Calculated properties

r2SCAN run on orthorhombic WFe3P2 (Pmn2_1), (111) surface plane finished: γ_surf = 1.9 J/m2
r2SCAN+rVV10 run on tetragonal Mo3Co4ZnGe4 (I-42m), (102) surface plane, no spin finished: γ_surf = 2.6 J/m2
r2SCAN run on trigonal Hf8N7 (P-3m1), (10-11) surface plane finished: γ_surf = 2.4 J/m2
r2SCAN+rVV10 run on monoclinic C2SO4F4 (P2_1/c), (111) surface plane finished: γ_surf = 0.1 J/m2
r2SCAN run on orthorhombic AlO(NO3) (Pnma), (100) surface plane finished: γ_surf = 0.3 J/m2
r2SCAN run on LiLa4ScTiO10 (P21), (102) surface (remark: perhaps lowered by a distortion) finished: γ_surf = 1.0 J/m2
r2SCAN run on orthorhombic Nb4BN2 (Cmcm), (130) surface plane finished: γ_surf = 2.0 J/m2
r2SCAN run on orthorhombic MoFe2B4 (Immm), (150) surface plane finished: γ_surf = 2.3 J/m2
r2SCAN run on orthorhombic MnPd4H (Amm2), (001) surface plane finished: γ_surf = 1.4 J/m2
r2SCAN+U run on hexagonal Zn2FeScO5 (P6_3/mmc), (10-12) surface plane finished: γ_surf = 1.4 J/m2
r2SCAN run on rhombohedral ThZr2Fe9 (R-3m), (0001) surface plane finished: γ_surf = 2.0 J/m2
r2SCAN run on rhombohedral AlSi3C3N (R3m), (01-12) surface plane (remark: may be polar) finished: γ_surf = 3.5 J/m2
r2SCAN run on cubic NbVMn4 (F-43m), (100) surface plane finished: γ_surf = 2.5 J/m2
r2SCAN run on Ga8PbAs6Te (F-43m), (311) surface finished: γ_surf = 0.6 J/m2
r2SCAN run on orthorhombic PrZn3 (Pnma), (100) surface plane finished: γ_surf = 1.1 J/m2
r2SCAN run on monoclinic Ba2Mn2O5 (C2), (11-2) surface plane (remark: may be polar) finished: γ_surf = 1.0 J/m2